Compound	Space group	Functional	G [GPa]	E [GPa]
Mo2ReIr2B3	P3m1	DFT-r2SCAN	83	229
TiGeBi	P4/nmm	DFT-r2SCAN	71	171
Zn2(C2H8N2)(HPO3)2	P21/c	DFT-r2SCAN	14	37
lutetium yttrium scandium carbide Lu2YScC3	P2221	r2SCAN+rVV10	46	118
Sc3Hf2B4N3	P63/mmc	DFT-r2SCAN	202	468
Be2GeSiN4	I-42m	DFT-r2SCAN	175	420
HgMo2Te4	P-3m1	r2SCAN+rVV10	24	59
Co-Ni-Zn compound CoNi2Zn	P4/mmm	DFT-r2SCAN	55	151
LiTi2O2N	P63/mmc	DFT-r2SCAN	103	254
scandium hafnium oxide Sc2Hf5O13	P-1	r2SCAN+rVV10	110	283
sodium silver oxide NaAg3O4	Pm-3n	DFT-r2SCAN	26	73
scandium hafnium carbide Sc3HfC3	I4132	r2SCAN+rVV10	100	238
AlSiTe3	P-31m	r2SCAN+D4	17	43
molybdenum aluminum silicide MoAlSi	Fdd2	DFT-r2SCAN	116	288
BiMnO(PO4)	P21/c	r2SCAN+U	40	103
lithium aluminum telluride LiAl5Te4	I-4	r2SCAN+rVV10	20	50
Mn-Co-Al compound MnCo4Al5	P4/m	DFT-r2SCAN	91	227
Sr3Mg4ON4	C2/m	DFT-r2SCAN	61	148
Pd-Cd compound Pd2Cd3	P2/m	r2SCAN+rVV10	29	80
lithium vanadium oxide LiV3O4	Cmmm	DFT-r2SCAN	100	252
TiGe6NbMoF24	P1	r2SCAN+U+rVV10	10	26
Sr5GdMg6O12	P21/m	DFT-r2SCAN	67	167
mercury tin arsenide HgSnAs2	I-42d	r2SCAN+rVV10	25	66
TaTe2	R3m	r2SCAN+D4	23	56
cadmium beryllium oxide Cd2BeO3	Cmc21	DFT-r2SCAN	42	115
Sc-Ru-Rh-Pb compound Sc4RuRhPb2	P4/mmm	DFT-r2SCAN	29	79
cesium bismuth oxide Cs3BiO	Cm	r2SCAN+rVV10	6	16
Nb2PS2	P63/mmc	r2SCAN+rVV10	44	111
Ti-Ni-Cu compound TiNiCu2	I4/mmm	DFT-r2SCAN	65	173
K2MgGeTe4	I-42m	r2SCAN+rVV10	13	33
Fe2Ti3O8	P43212	r2SCAN+U	36	99
Co-Ir-Zn compound Co8Ir15Zn9	P3m1	DFT-r2SCAN	115	299